Compound & Space group & Case & Functional & Result \\
\hline
Ga2In9Sn & Pmmm, No. 47 & neutral V_In center (site 6 of 6), 24-atom supercell & DFT-LDA & density of states within about 0.4 eV of the Fermi level 0.468 states/eV per atom \\
BiIn2SbTe4 & P2/m, No. 10 & Se_Te center (next to 2 Bi, 3 In and 1 Sb), 1 in every 16 substituted & SevenNet-l3i5+D3(BJ) (machine-learned potential) & substitution energy -0.22 eV \\
MoNTa & P4/nmm, No. 129 & As_N center, with 6.25% arsenic & HSE06 hybrid DFT & density of states within about 0.4 eV of the Fermi level 0.230 states/eV per atom \\
Cr3Hf5N4Zn4 & Cm, No. 8 & - & DFT (PBEsol) & magnetic moment 0.20 μB per atom \\